Ge(111):H, reaction H* + H* → H2(g) (recombinative desorption) at two neighbouring top atoms (Ge-H and Ge-H), 1.25 nm² cell by r²SCAN+rVV10 (remark: this method missed its lab check on barriers) → activation energy Ea 1.77 eV, reverse activation barrier measured from the adsorbed final state 0.14 eV
2×1-reconstructed Si(100) with both atoms of each dimer terminated by one H apiece, reaction Si-H* + Hf(MeCp)2Me2 → Si-Hf(MeCp)2Me* + CH4 (Hf(MeCp)2Me2 = dimethylbis(methylcyclopentadienyl)hafnium), 1.18 nm² cell by HSE06-D3(BJ)//r²SCAN+rVV10 (remark: r2SCAN+rVV10 missed its lab check on barriers; crowded by its periodic images) → surface reaction barrier starting from the adsorbed state 0.96 eV
β-Si₃N₄(0001) with 6.0 OH/nm² and 6.0 NH/nm², reaction O-H* + HfCp2Cl2 → O-Hf(C5H5)Cl2* + CpH (HfCp2Cl2 = dichlorobis(cyclopentadienyl)hafnium), 1.50 nm² cell by ωB97M-V//r²SCAN+rVV10 (remark: r2SCAN+rVV10 missed its lab check on barriers; the slab has a lower form) → surface reaction barrier starting from the adsorbed state 1.86 eV, TS energy relative to separated reactants 0.96 eV
otherwise H-covered 4H-SiC(0001), reaction NH3(g) → NH2* + H* (dissociative adsorption) at two neighbouring top atoms (bare Si and bare Si), 0.98 nm² cell by rev-vdW-DF2//r²SCAN+rVV10 (remark: r2SCAN+rVV10 missed its lab check on barriers; a spin crossing wasn't calculated) → barrier height referenced to the adsorbed state 0.09 eV, reverse barrier 1.84 eV
α-cristobalite SiO2(101) with 4.9 single silanols per nm², reaction O-Hf(NEtMe)3* + H2S → O-Hf(NEtMe)2(SH)* + HNEtMe (co-reactant's ligand exchange; following O-H* + Hf(NEtMe)4 → O-Hf(NEtMe)3* + HNEtMe; the grafted Hf is bonded to one O and one OH of the surface), 1.63 nm² cell by rev-vdW-DF2//r²SCAN+rVV10 (remark: r2SCAN+rVV10 missed its lab check on barriers; a lower path may exist; the saddle may be that of another motion) → barrier height referenced to the adsorbed state 0.42 eV, transition state energy with respect to the isolated reactants -0.03 eV, reverse activation barrier measured from the adsorbed final state 0.54 eV, overall reaction barrier, maximum energy rise from any state to a subsequent state, including product desorption 0.42 eV
clean Al(111) surface, etch step CCl4(g) → CCl3 (near the surface, with no covalent bond to it) + Cl (on 1 Al) (CCl4 breaking its C-Cl bond), 1.10 nm² cell by r²SCAN+rVV10 (remark: not checked against measurements; the path was followed in a higher electronic state) → E(TS) − E(adsorbed state) 0.08 eV, TS energy relative to separated reactants -0.29 eV, reverse barrier 0.83 eV, overall energy barrier (largest energy rise from any state to any later state) 0.08 eV
amorphous HfO₂ surface bearing 6.7 OH groups per nm², reaction O-H* + BuCCH → O-(BuCCH·H)* (BuCCH = 1-hexyne), 1.19 nm² cell by r²SCAN+rVV10 (remark: this method missed its lab check on barriers; a lower path may exist; one patch of a glass that a learned potential made) → surface reaction barrier starting from the adsorbed state 1.58 eV, TS energy relative to separated reactants 0.59 eV
clean Cu(111) surface, reaction Si(nPr)Cl3 → SiC3H7Cl2* + Cl* (Si(nPr)Cl3 = trichloro(propyl)silane), 0.88 nm² cell by RPBE//r²SCAN+rVV10 (remark: r2SCAN+rVV10 missed its lab check on barriers) → surface reaction barrier starting from the adsorbed state 1.31 eV, TS energy relative to separated reactants 1.83 eV
chlorine-passivated silicon (001) surface with 2×1 periodicity, reaction SiH4(g) + Cl* → SiH3* + HCl(g) (exchange with a surface group; the two bonds swap partners) at a surface Ge atom next to Si, 2.36 nm² cell by HSE06-D3(BJ)//r²SCAN+rVV10 (remark: not checked against measurements; a higher saddle may lie on the way; other bonds change too; the saddle covers only a later part of the step) → barrier height referenced to the adsorbed state 1.57 eV, transition state energy with respect to the isolated reactants 1.40 eV, reverse activation barrier measured from the adsorbed final state 1.19 eV
amorphous Al₂O₃ surface bearing 7.2 OH groups per nm², reaction HfCl4 → HfCl3* + Cl*, 1.11 nm² cell by ωB97M-V//r²SCAN+rVV10 (remark: r2SCAN+rVV10 missed its lab check on barriers; includes a surface proton's move; one patch of a glass that a learned potential made; other bonds change too; the slab has a lower form) → surface reaction barrier starting from the adsorbed state 0.19 eV